Crystal	Symmetry	Method	Remark	Formation energy [eV per atom]
Ti₃Ru₂Ga₃	P-62m	rev-vdW-DF2	doubtful: it includes the strain energy of another functional's geometry	-0.47
SrBi2S4	Cmcm	r²SCAN	-	-1.01
ZnPb₃O₄	Amm2	DFT-LDA	doubtful: it includes the strain energy of another functional's geometry	-1.10
BaMgAu₂Zn	C2	GGA-PBEsol	-	-0.54
Pd₆Ag₂B	Fm-3m	MACE-MPA-0 (machine-learned potential)	-	-0.19
ZrNiAs	Cmcm	SCAN+rVV10	-	-0.63
Hg₂GeTe₄	I-4	MACE-MPA-0 (machine-learned potential)	-	-0.14
Ba₈Cu₃Au₃Zn₂	P1	HSE	-	-0.31
AlSe	Fm-3m	r²SCAN	-	-0.44
CrRuGa	P3m1	MACE-MPA-0 (machine-learned potential)	-	-0.13
BaSb	P6₃/mmc	MACE-MPA-0 (machine-learned potential)	-	-0.99
Nb₂Se₅	C2/m	GGA-PBEsol	-	-0.44